Computed values

rhombohedral Hf3Si3N8 [R3, rhombohedral] ([0001]–[1-100] shear strain: +2.25%) was studied in revPBE (remark: doubtful: the k-points may have missed a band edge, or a crossing of bands), where its calculated smallest direct gap equals 2.831 eV.
Within rev-vdW-DF2, GaBAsP [R3m] (+0.75% uniaxial strain along [1-100]) is found to have a calculated smallest direct gap of 1.041 eV.
monoclinic ZnSiN2 [P21/c, monoclinic] ((001) in-plane biaxial strain of -1%) was studied in LDA, where its calculated smallest direct gap equals 3.752 eV.
Within HSE06@PBE, monoclinic KH2PO3S [Cm, monoclinic] ((100) in-plane biaxial strain of +1%) is found to have a calculated smallest direct gap of 6.005 eV.
ZrGeO4 [I41/a] (+2.25% uniaxial strain along [001]) was studied in HSE06@PBE, where its calculated smallest direct gap equals 6.170 eV.
Within PBE0, trigonal ScAl2N3 [P3m1, trigonal] ((0001) in-plane biaxial strain of +2%) is found to have a calculated smallest direct gap of 4.993 eV.
rhombohedral Mg2CdZn2O5 [R3m, rhombohedral] (+3% uniaxial deformation along [0001]) was studied in HSE06, where its calculated smallest direct gap equals 1.981 eV.
Within PBE0, monoclinic Mn2P2S3Se3 [Cm, monoclinic] (remark: doubtful: the step to a band edge, which was taken from another method's bands, may not hold here) is found to have a calculated smallest direct gap of 3.200 eV.
When unstrained TiO2 (rutile, P42/mnm) is measured, the smallest direct gap is 3.2 eV. Within PBEsol, rutile TiO2 ((001) in-plane biaxial strain of -1%) is found to have a calculated smallest direct gap of 1.853 eV.
tetragonal AlTaO4 [P-4m2, tetragonal] was studied in PBE, where its calculated smallest direct gap equals 3.141 eV.
Within HSE06@PBE, trigonal ordered Ga0.625Al0.375Te [P3m1, trigonal] is found to have a calculated smallest direct gap of 1.509 eV.
hexagonal PbSiC2 [P63mc, hexagonal] was studied in PBEsol0, where its calculated smallest direct gap equals 3.100 eV.
Experimentally, ZrO2 (tetragonal, P42/nmc) has a smallest direct gap of 5.87 eV (film, nanostructure, 5 nm layers in Al2O3 nanolaminate, Al2O3 absorption subtracted, optical transmission and reflection). Within GW (G0W0@PBE), t-ZrO2 (+2% uniaxial deformation along [100]) is found to have a calculated smallest direct gap of 5.537 eV.
Within r2SCAN+D3(BJ)-ATM, trigonal HfSSe [P3m1, trigonal] ((0001) in-plane biaxial strain of +3%) is found to have a calculated smallest direct gap of 1.867 eV.
Within WC, tetragonal NaLaHf2O6 [P4/mmm, tetragonal] is found to have a calculated smallest direct gap of 3.642 eV.
TaNb2VO10 [Pm] (-2% uniaxial strain along [010]) was studied in PBEsol+U, where its calculated smallest direct gap equals 2.016 eV.